Calculated properties

Crystal & Space group & Case & Functional & Remark & Result & experiment \\
\hline
hafnium carbide Hf4C3 & R-3m & (0001) surface plane & PBEsol & - & work function 4.7 eV & - \\
hafnium tin sulfide HfSnS3 & Pnma & - & the study of doping limits (r2SCAN+rVV10, against HSE06's band edges) & - & n-type doping limit below the conduction-band bottom -0.03 eV; p-type doping limit above the valence-band top 0.04 eV; lower doping limit -0.03 eV & - \\
Ta2Nb5Mo4 & C2/m & - & r2SCAN & - & bulk modulus 213 GPa & - \\
WNi & P21/m & - & r2SCAN & - & volume 13 Å³ per atom & - \\
ordered Mg0.5Zn0.5SiAs2 & I-4 & Li_Mg center & a hydrogen-like model (on r2SCAN's band mass) & a hydrogen-like estimate & defect's acceptor level, above the valence-band top 0.03 eV; defect's deepest level, from the nearer band edge 0.03 eV & - \\
HfTi4N6 & C2/m & - & r2SCAN & - & bulk modulus 241 GPa & - \\
iron aluminum germanide Fe6AlGe & R-3m & (10-17) surface plane & r2SCAN & - & surface energy 2.0 J/m² & - \\
gold & Im-3m & - & r2SCAN & - & density 18.56 g/cm³; energy above competing phases 20 meV/atom; cohesive energy 3.40 eV/atom; states at Fermi level 0.27 per eV per atom & Au (Fm-3m): density 19.302 g/cm³ (calculated from unit cell, X-ray), cohesive energy 366 kJ/mol \\
SrHgSiS4 & Ama2 & - & r2SCAN+U ΔSCF, scaled to measurement & - & estimated energy of Ce³⁺'s lowest 4f-5d absorption 3.18 eV & - \\
Zr2NiAl3 & R-3m & (01-15) surface & r2SCAN & - & surface energy 2.0 J/m² & - \\
neodymium iron oxide Nd3FeO6 & Cmc21 & - & r2SCAN+U & - & shear modulus 55 GPa; Young's modulus 146 GPa & - \\
iron vanadium telluride FeVTe2 & P21/c & - & r2SCAN+rVV10 & - & energy of formation -0.4 eV per atom & - \\
Cu-Sn compound Cu19Sn16 & P1 & (01-2) surface plane & r2SCAN & - & surface energy 0.9 J/m² & - \\
magnesium zinc sulfide Mg2ZnS3 & Cc & - & r2SCAN+rVV10 & - & energy of formation -1.4 eV per atom & - \\
barium copper scandium oxide Ba2CuScO4 & P4/mmm & - & r2SCAN & - & energy of formation -2.8 eV per atom & - \\
Sc2Ir5AlB2 & P4/mbm & - & r2SCAN & - & volume 13 Å³ per atom & - \\
ordered Ba0.5Sr0.5CoO3 & P-6m2 & - & r2SCAN & - & volume 12 Å³ per atom & - \\
NbNi2Ir & Cmcm & (001) surface & r2SCAN & - & adsorption energy of whole H2 in r2SCAN -0.27 eV & - \\
ordered In0.75Ga0.25Sb & I-42m & (102) surface plane & the study of adsorption in HSE06 (starting from r2SCAN+rVV10's structures) & - & adsorption energy of NH3 by HSE06 -0.92 eV & - \\
ordered CuIn0.5Ga0.5TeSe & C2 & - & HSE06 & - & calculated least direct gap 0.98 eV; calculated band gap with spin-orbit coupling 0.81 eV & - \\
monoclinic perovskite bismuth scandate & - & - & HSE06 & - & electronic permittivity 4.82; lowest optical vibration at Γ 52 cm⁻¹; highest vibration at Γ, with the longitudinal shift 667 cm⁻¹ & - \\
barium magnesium tantalate & P-3m1 & - & r2SCAN & - & net moment 0.0 μB per atom & - \\
SnGe2O6 & C2/c & Cl_i center & the study of a defect (r2SCAN, against HSE06's band edges) & - & defect's formation energy in mid-gap, under the growth that favours it 3.20 eV; interstitial's formation energy in mid-gap, from its element 2.00 eV & - \\
yttrium nitride Y4N3 & R-3m & - & r2SCAN & - & net moment 0.0 μB per atom & - \\